Calculated properties

compound & space group & system & lab value & functional & remark & result \\
\hline
orthorhombic AlSiP3 & Pnma & - & - & MS0 & doubtful: it includes the strain energy of another functional's geometry & E_f -0.39 eV per atom \\
Pd9Au2Zn & P4/mmm & neutral Pd-on-Au antisite, 24-atom cell & - & hybrid DFT (HSE06) & - & N(E) within ~0.4 eV of E_F 0.804 states/eV per atom \\
orthorhombic La2Cu4Ga3Sn & C222 & Zn substitutional on Ga (Zn_Ga) (5-fold site), 1 out of 9 & - & PET-OMAD-S (machine-learned potential) & - & substitution energy 0.69 eV \\
Cs2Cu3HfF12 & R-3m & neutral F interstitial, 36-atom cell, from the pure elements & - & DFT (r2SCAN) & not the ground state & formation energy E_f -1.08 eV \\
cubic TiAgCu4 & F-43m & Au substitutional on Cu (Au_Cu), 1 out of 16 & - & DFT (r2SCAN) & - & substitution energy 0.02 eV \\
rhombohedral In3Ga2As4Sb & R3m & Zn substitutional on Ga (Zn_Ga) (site 2 of 2), 1 out of 8 & - & DFT (r2SCAN) & doubtful: the moment doesn't fit the electron count, so bands are partly filled on this k-mesh & net spin magnetic moment per cell 0.563 Bohr magnetons; largest atomic spin magnetic moment 0.068 Bohr magnetons \\
CsO4Br & I41/amd & - & - & hybrid DFT (HSE06) & - & calculated largest gap near E_F 5.835 eV; calculated electronic gap between occupied and empty levels 5.835 eV \\
trigonal ordered Cd0.5Hg0.5Te & P3m1 & S substitutional on Te (S_Te) (site 4 of 6), 1 out of 24 & - & hybrid DFT (HSE06) & doubtful: it includes the strain energy of another functional's geometry & substitution energy 0.37 eV \\
hexagonal MgV4GaC2 & P-6m2 & (11-20)-oriented surface, 7.3 Å thick layer & - & r2SCAN+D3(BJ)-ATM & - & N(E) within ~0.2 eV of E_F 0.727 states/eV per atom \\
rhombohedral Ru2Ni3Cu2 & R3m & - & - & MACE-MPA-0 (machine-learned potential) & - & mean atomic volume 12.3 Å³/atom \\
rhombohedral SiO2 & R32 & (10-10)-oriented surface, 4.6 Å thick layer & SiO2 (quartz, P3121): surface energy 1 J/m² (single crystal, (10-10) face) & revTPSS & - & specific surface energy 1.09 J/m² \\
monoclinic HfTeSe4 & C2/m & free-standing 2D crystal, 2 layers thick & - & DFT (LDA) & - & hole eff. mass (directional harmonic avg.) 0.204 mₑ \\
orthorhombic Y3MoC3 & Cmcm & - & - & optB86b-vdW & - & N(E) within ~0.4 eV of E_F 0.427 states/eV per atom \\
Mg2Zn2S3Se & Pm & - & - & hybrid DFT (HSE06) & - & calculated largest gap near E_F 3.336 eV; calculated electronic gap between occupied and empty levels 3.336 eV \\
tetragonal IrCo4Al5 & P4/mmm & - & - & hybrid DFT (HSE06) & doubtful: it includes the strain energy of another functional's geometry & E_f -0.59 eV per atom \\
orthorhombic Ag2PO4 & Fddd & (001)-oriented surface, 8.9 Å thick layer & - & DFT (r2SCAN) & - & N(E) within ~0.2 eV of E_F 0.448 states/eV per atom \\